ordered GaP$_{0.5}$As$_{0.25}$Sb$_{0.25}$ (space group Cm), +2.25% shear strain between [100] and [010] by PET-MAD-S 1.6 (machine-learned potential) → energy relative to the unstrained cell 1.243 meV/atom, shear stress 0.755 GPa
MgZnS2 (space group Cm) by DFT (LDA) → calculated smallest direct gap 2.535 eV
Ni3Au3Sn2 (space group Pmm2) by DFT-PBEsol → density of states within about 0.2 eV of the Fermi level 0.593 states/eV per atom
titanium iron oxide (Ti$_{4}$Fe$_{2}$O) (space group C2/m) by DFT-PBE (remark: doubtful) → density of states within about 0.2 eV of the Fermi level 0.928 states/eV per atom
CoNiCu2 (space group P4mm) by EAM (force field) → elastic constant C44 92.96 GPa, Poisson's ratio (Hill average) 0.298, longitudinal speed of sound in a polycrystal 5.005 km/s, transverse speed of sound in a polycrystal 2.686 km/s, elastic Debye temperature 396.3 K
magnesium zinc telluride (MgZn$_{2}$Te$_{3}$) (space group Imm2), +1% biaxial strain in the (001) plane by PET-OMAD-S (machine-learned potential) → volume 29.9 Å³ per atom
cubic indium(III) arsenide (space group F$\bar{4}$3m), -1% biaxial strain in the (001) plane by DFT-PBE → density 5.408 g/cm³, mean distance to the nearest neighbour 2.665 Å, shortest distance from In to its first shell of neighbours 2.665 Å, longest distance from In to its first shell of neighbours 2.665 Å, strain normal to the (001) plane 1.068 % [experiment: unstrained InAs (F-43m): density = 5.66 g/cm³ (300 K)]
Co2NiPtGe2Si2 (space group Pmm2) by DFT-PBEsol → net moment 0.06 μB per atom
zirconium platinum selenide (Zr$_{2}$Pt$_{3}$Se$_{10}$) (space group P$\bar{3}$m1) by vdW-DF-C09 → density of states within about 0.4 eV of the Fermi level 0.196 states/eV per atom
ordered Ga$_{0.75}$Al$_{0.25}$N (space group Pm), -2% biaxial strain in the (001) plane by DFT-PBEsol → lattice constant a 5.038 Å, lattice constant b 3.101 Å, lattice constant c 5.550 Å, density 5.596 g/cm³, mean distance to the nearest neighbour 1.902 Å, shortest distance from Ga to its first shell of neighbours 1.919 Å
molybdenum tin platinum sulfide (MoSnPt$_{2}$S$_{8}$) (space group C2/m) by PET-OMat-S (machine-learned potential) (remark: without LO-TO splitting) → top optical phonon 327 cm⁻¹
calcium aluminum silicide (CaAl$_{2}$Si$_{2}$) (space group P4mm) by DFT-PBEsol (remark: doubtful: the k-mesh, or the interpolation on it, may be too coarse) → density of states within about 0.2 eV of the Fermi level 0.150 states/eV per atom
calcium tin zirconium oxide (Ca$_{2}$SnZrO$_{6}$) (space group Fm$\bar{3}$m), at 10 GPa by rigid-ion Morse (force field) → volume 12.8 Å³ per atom
yttrium aluminum oxide (Y$_{3}$AlO$_{6}$) (space group R3), on the lattice of In3AlO6 by DFT-PBE (remark: doubtful) → hole mass (harmonic mean over directions) 2.304 m_e
ordered Hf$_{0.5}$Ti$_{1.5}$N (space group Pmn2$_{1}$), -1.2% biaxial strain in the (001) plane by DFT-PBEsol → volume 12.6 Å³ per atom
BaCaTi2O6 (space group P4mm), -2% biaxial strain in the (001) plane by MACE-MPA-0 (machine-learned potential) → volume 13.7 Å³ per atom
germanium monosulfide (GeS), two-dimensional (2D) nanosheet by AM05 → electron affinity 3.27 eV
iron pyrite (FeS$_{2}$) by DFT-PBE → lowest optical phonon at the zone centre (negative if imaginary) 213.1 cm⁻¹
ordered Hf$_{0.25}$Zr$_{0.25}$Ti$_{0.5}$O$_{2}$ (space group C222) by DFT-PBE → lattice constant a 5.537 Å, lattice constant b 10.21 Å, lattice constant c 5.537 Å, density 5.238 g/cm³, mean distance to the nearest neighbour 1.998 Å, shortest distance from Ti to its first shell of neighbours 1.988 Å
Ba2PdO3 (space group Immm), +3% biaxial strain in the (001) plane by DFT-r2SCAN (remark: doubtful) → energy relative to the unstrained cell 17.02 meV/atom
Pb2LaNbO6 (space group Pmm2) by DFT-PBE → mean electron mass 0.40 electron masses
Sn4S3Se (space group Cmmm), +1.5% biaxial strain in the (001) plane by DFT-PBEsol → longest distance from S to its first shell of neighbours 2.941 Å, strain normal to the (001) plane -1.136 %
Li8GeO6 (space group P63cm), -1% uniaxial strain along [1-100] by rigid-ion Morse (force field) → energy relative to the unstrained cell 0.301 meV/atom, uniaxial stress, positive in tension -1.038 GPa
cobalt bromide (CoBr$_{2}$), two-dimensional (2D) nanosheet by DFT-HSE06 → largest spin moment on one atom 2.626 μB
vanadium aluminum germanide (VAl$_{2}$Ge) (space group P4/mmm) by DFT-PBEsol → volume 14.7 Å³ per atom
ScTaSbP (space group P$\bar{6}$m2), P-6m2 order with 30% unlike pairs by DFT-PBE → calculated band gap 0.00 eV
niobium phosphide (NbP) (space group I4$_{1}$md) by DFT-PBE → lattice constant a 3.343 Å, lattice constant c 11.44 Å, density 6.436 g/cm³, mean distance to the nearest neighbour 2.541 Å [experiment: a = 3.34, c = 11.408 Å (β), density = 6.5 g/cm³ (tetragonal, 298 K)]
lead(IV) oxide (PbO$_{2}$), two-dimensional (2D) nanosheet by PW91 → mean in-plane Young's modulus of the sheet 75.48 N/m
LiNbO3-type ZnTiO3 (space group R3c) by DFT-PBEsol (remark: without LO-TO splitting) → top optical phonon 765 cm⁻¹
ordered K$_{2}$Te$_{0.75}$Se$_{0.25}$ (space group Pm$\bar{3}$m) by MACE-MPA-0+D3(BJ) (machine-learned potential) → lowest optical phonon at the zone centre (negative if imaginary) 53.12 cm⁻¹
Sc$_{4}$CN$_{3}$ (space group Pm$\bar{3}$m) by PET-MAD-S 1.6 (machine-learned potential) → lowest optical phonon at the zone centre (negative if imaginary) 245.9 cm⁻¹
lithium lead oxide (Li$_{2}$PbO$_{2}$) (space group C2/c) by DFT-PBE → elastic Debye temperature 191.3 K